Simulation summary

| Formula | Symmetry | System | Functional | Remark | Result |
|---|---|---|---|---|---|
| SrYPd$_4$In$_2$(10$\bar{1}$0) slab | #187 | a half-occupied layer of In termination above SrPd$_2$ | r²SCAN | - | work function Φ 3.58 eV |
| Li$_3$Sr$_2$NbN$_4$(0 0 1) slab | #58 | Li$_2$SrN$_2$ termination above Li$_2$Sr$_2$Nb$_2$N$_4$ | r²SCAN | - | surface formation energy 1.32 J m-2 |
| ScMg0.233Al0.767 | Pm-3m | random alloy | r²SCAN | - | alloy mixing energy E$_{mix}$ -21.1 meV/atom; interaction parameter of mixing Ω$_{mix}$ -0.236 eV per shared site; total spin moment per atom 0.00 μ_B/atom; density 2.97 g/cm^3; volume in excess of the Vegard's law prediction -0.5 % |
| MgH$_4$C$_4$O$_6$(1 1 1) slab | #15 | a half-occupied layer of H termination above O | r²SCAN | - | occupied surface-state level above the bulk VBM 0.55 eV; directionally averaged tensile surface stress -0.1 N/m |
| BiSn$_3$Se$_6$(0 0 1) slab | #11 | Se termination above Sn | r²SCAN+rVV10 | - | work function Φ 5.47 eV |
| Ca3VCl8 | R-3m | - | r²SCAN+U+rVV10 | - | strain ε of the layer when freed from the bulk -0.5 %; stacking period per layer in the parent crystal 5.73 Å; distance of closest approach between atoms of different layers 3.62 Å |
| HfFeP | Pnma | - | r²SCAN | - | formation enthalpy -0.96 eV atom⁻¹ |
| CuMg$_2$GaSe$_4$ | #121 | vacant Mg site (Vac$_\text{Mg}$) | r²SCAN with HSE06 band edges | further charges may be stable | no. of unpaired electrons for defect charge 0 2; no. of unpaired electrons for defect charge -1 1; no. of unpaired electrons for defect charge -2 0.00 |